First-principles data

WF6(cr), molecular solid, space group: Pnma, formula units per primitive cell: 4 | rev-vdW-DF2 (remark: the volume may be wrong, to judge by measurements) | mean W-F bond length 1.863 Å | shortest intermolecular F-F contact 2.96 Å | shortest intermolecular W-F contact 3.67 Å